We ran transition-state theory on r2SCAN+rVV10 on the reaction C6H5* + H2 → C6H6 + H* at a full inhibitor layer of C6H6 (bound by C6H6 → C6H5* + ½ H2; 2.7 per nm²) on bare W(110) (1.48 nm² cell, gas at 10 Pa) (remark: this method missed its lab check on layers' densities and losses; a lower path may exist; the loss may only thin the layer; the saddle may be that of another motion) and found that its log10(net TOF / s⁻¹) at 150 °C, without competing reactions is -14.2, its log10(net TOF / s⁻¹) at 250 °C, without competing reactions is -8.3, its log10(net TOF / s⁻¹) at 350 °C, without competing reactions is -5.3 and its log10(net TOF / s⁻¹) at 450 °C, without competing reactions is -3.7.
We ran transition-state theory on optB88-vdW//r2SCAN+rVV10 on the reaction [C2H5O]* + Hf(NEtMe)4 → NEtMe* + [C2H5O]Hf(NEtMe)3 (Hf(NEtMe)4 = tetrakis(ethylmethylamido)hafnium) at a full inhibitor layer of ethanol (bound by EtOH + OH* → C2H5O* + H2O; 5.9 per nm²), less one molecule per cell, on a-HfO2 (6.7 OH/nm²) (supercell area 1.19 nm², p_gas = 10 Pa) (remark: not checked against measurements; crowded by its periodic images; from a constrained structure, not a true saddle; one patch of a glass that a learned potential made; the separated products may be too high; with estimated vibrations) and found that its log10(net TOF / s⁻¹) at 150 °C, without competing reactions is -15.5, its log10(net TOF / s⁻¹) at 250 °C, without competing reactions is -13.4 and its log10(net TOF / s⁻¹) at 350 °C, without competing reactions is -12.0.
When the reaction Ru(EtCp)(NC4H4) → Ru(EtCp)* + NC4H4* (Ru(EtCp)(NC4H4) = (ethylcyclopentadienyl)(pyrrolyl)ruthenium) on clean TiN (100) facet (supercell area 1.16 nm², p_gas = 10 Pa) is calculated with transition-state theory on rev-vdW-DF2//r2SCAN+rVV10 (remark: this method missed its lab check on sticking probabilities; a higher saddle may lie on the way; a lower, reacted state exists; an approximate top, which may be no true saddle; with estimated vibrations), the log10(net TOF / s⁻¹) at 150 °C, without competing reactions is -0.3, the log10(net TOF / s⁻¹) at 250 °C, without competing reactions is 1.0, the log10(net TOF / s⁻¹) at 350 °C, without competing reactions is 0.7 and the log10(net TOF / s⁻¹) at 450 °C, without competing reactions is 0.4.
We ran transition-state theory on optB88-vdW//r2SCAN+rVV10 on the reaction O-H* + Hf(NMe2)4 → O-Hf(NMe2)3* + HNMe2 (Hf(NMe2)4 = tetrakis(dimethylamido)hafnium) at a full inhibitor layer of pyridine (bound by pyridine → pyridine*; 1.9 per nm²), less one molecule per cell, on native-oxide model for ruthenium consisting of a disordered RuO2 layer on Ru(0001) with 3.8 OH per square nanometre (supercell area 1.57 nm², p_gas = 10 Pa) (remark: not checked against measurements; from a constrained structure, not a true saddle; its electronic state is in doubt; one patch of a glass that a learned potential made; with estimated vibrations) and found that its log10(net TOF / s⁻¹) at 150 °C, without competing reactions is 4.1, its log10(net TOF / s⁻¹) at 250 °C, without competing reactions is 4.1 and its log10(net TOF / s⁻¹) at 350 °C, without competing reactions is 4.0.
We ran transition-state theory on r2SCAN+rVV10 on the reaction Ir(acac)3 → Ir(acac)2* + acac* (Ir(acac)3 = tris(acetylacetonato)iridium) on bare Ru(0001) slab (supercell area 1.57 nm², p_gas = 10 Pa) (remark: this method missed its lab check on sticking probabilities; crowded by its periodic images; the adsorbed molecule has a nearly broken bond; the product can fall back, so it assumes a further step that takes 1 s; with estimated vibrations) and found that its log10(net TOF / s⁻¹) at 150 °C, without competing reactions is -3.9, its log10(net TOF / s⁻¹) at 250 °C, without competing reactions is -2.1, its log10(net TOF / s⁻¹) at 350 °C, without competing reactions is -1.8 and its log10(net TOF / s⁻¹) at 450 °C, without competing reactions is -1.5.
When the reaction O-[C3H9Si]* + Al(iBu)3 → O-Al(iBu)2* + [C3H9Si]iBu (Al(iBu)3 = triisobutylaluminium) at a full inhibitor layer of (dimethylamino)trimethylsilane (bound by SiMe3(NMe2) + H* → SiC3H9* + C2H7N; 0.7 per nm²) on methyl-terminated amorphous SiO2 with residual OH (2.8 Si-CH3 and 1.4 OH per nm²), a model of SiOCH (supercell area 1.45 nm², p_gas = 10 Pa) is calculated with transition-state theory on optB88-vdW//r2SCAN+rVV10 (remark: not checked against measurements; one patch of a glass that a learned potential made; the slab may have a lower form; with estimated vibrations), the log10(net TOF / s⁻¹) at 150 °C, without competing reactions is -13.8, the log10(net TOF / s⁻¹) at 250 °C, without competing reactions is -11.9 and the log10(net TOF / s⁻¹) at 350 °C, without competing reactions is -10.6.
We ran transition-state theory on r2SCAN+rVV10 on the reaction N-H* + Ru(PhEt)(Et-chd) → N-Ru(PhEt)(Et-chd·H)* (Ru(PhEt)(Et-chd) = (1-ethyl-1,4-cyclohexadiene)(ethylbenzene)ruthenium) on amorphous Si3N4 surface with 4.3 F atoms and 4.3 NH groups per nm² (supercell area 1.16 nm², p_gas = 10 Pa) (remark: this method missed its lab check on sticking probabilities; a lower path may exist; crowded by its periodic images; its edge-sharing tetrahedra may be unusually reactive; one patch of a glass that a learned potential made; the path runs on past a lower product; the product can fall back, so it assumes a further step that takes 1 s; the saddle may be that of another motion; the slab has a lower form; with estimated vibrations) and found that its log10(net TOF / s⁻¹) at 150 °C, without competing reactions is -20.4, its log10(net TOF / s⁻¹) at 250 °C, without competing reactions is -19.5, its log10(net TOF / s⁻¹) at 350 °C, without competing reactions is -18.9 and its log10(net TOF / s⁻¹) at 450 °C, without competing reactions is -18.5.
We ran transition-state theory on rev-vdW-DF2//r2SCAN+rVV10 on the reaction O-H* + Ru(EtCp)(dmpd) → O-Ru(dmpd)* + EtCpH (Ru(EtCp)(dmpd) = (2,4-dimethylpentadienyl)(ethylcyclopentadienyl)ruthenium) on a-Al2O3 (7.2 OH/nm²) (supercell area 1.11 nm², p_gas = 10 Pa) (remark: this method missed its lab check on sticking probabilities; crowded by its periodic images; one patch of a glass that a learned potential made; the slab has a lower form) and found that its log10(net TOF / s⁻¹) at 150 °C, without competing reactions is -13.1, its log10(net TOF / s⁻¹) at 250 °C, without competing reactions is -9.8, its log10(net TOF / s⁻¹) at 350 °C, without competing reactions is -7.6 and its log10(net TOF / s⁻¹) at 450 °C, without competing reactions is -6.2.
We ran transition-state theory on r2SCAN+rVV10 on the reaction MoO2Cl2 → MoO2Cl* + Cl* at a full inhibitor layer of (dimethylamino)trimethylsilane (bound by SiMe3(NMe2) → SiC5H14N* + ½ H2; 1.9 per nm²), less one molecule per cell, on bare Cu(110) (1.08 nm² cell, gas at 10 Pa) (remark: not checked against measurements; an upper limit; with estimated vibrations) and found that its log10(net TOF / s⁻¹) at 250 °C, without competing reactions is 4.2, its log10(net TOF / s⁻¹) at 400 °C, without competing reactions is 4.2 and its log10(net TOF / s⁻¹) at 550 °C, without competing reactions is 4.1.
When the reaction [C4H9S]* + HfCl4 → Cl* + [C4H9S]HfCl3 at a full inhibitor layer of butanethiol (bound by BuSH + NH2* → C4H9S* + NH3; 3.4 per nm²), less one molecule per cell, on Si(100)-(2×1), with one NH2 and one H on each dimer, and every NH2 on the same side of the row (1.18 nm² cell, gas at 10 Pa) is calculated with transition-state theory on rev-vdW-DF2//r2SCAN+rVV10 (remark: not checked against measurements; an unconfirmed saddle; the separated products may be too high; with estimated vibrations), the log10(net TOF / s⁻¹) at 150 °C, without competing reactions is -2.6, the log10(net TOF / s⁻¹) at 250 °C, without competing reactions is -1.3 and the log10(net TOF / s⁻¹) at 350 °C, without competing reactions is -1.2.
We ran transition-state theory on optB88-vdW//r2SCAN+rVV10 on the reaction Ru(tmm)(CO)3 → Ru(tmm)(CO)2* + CO* (Ru(tmm)(CO)3 = tricarbonyl(trimethylenemethane)ruthenium) at a full inhibitor layer of acetylacetone (enol) (bound by Hacac → C5H7O2* + ½ H2; 3.3 per nm²), less one molecule per cell, on bare Mo(110) slab (supercell area 1.54 nm², p_gas = 10 Pa) (remark: not checked against measurements; from a constrained structure, not a true saddle; the product can fall back, so it assumes a further step that takes 1 s; the top may be a constrained point on the way into the layer; the top may be too high; with estimated vibrations) and found that its log10(net TOF / s⁻¹) at 150 °C, without competing reactions is -4.4, its log10(net TOF / s⁻¹) at 250 °C, without competing reactions is -5.3 and its log10(net TOF / s⁻¹) at 350 °C, without competing reactions is -6.9.
We ran transition-state theory on optB88-vdW//r2SCAN+rVV10 on the reaction Hf(NEtMe)4 → C12H31HfN4* + H* (by C-H scission, with the H going to the surface's N; Hf(NEtMe)4 = tetrakis(ethylmethylamido)hafnium) on bare cubic TaN(100), distorted (supercell area 1.54 nm², p_gas = 10 Pa) (remark: r2SCAN+rVV10 missed its lab check on sticking probabilities; a structure isn't fully relaxed; its electronic state is in doubt; the ideal slab's distortion is peculiar to this cell; with estimated vibrations) and found that its log10(net TOF / s⁻¹) at 150 °C, without competing reactions is 1.4, its log10(net TOF / s⁻¹) at 250 °C, without competing reactions is 3.4, its log10(net TOF / s⁻¹) at 350 °C, without competing reactions is 3.9 and its log10(net TOF / s⁻¹) at 450 °C, without competing reactions is 3.9.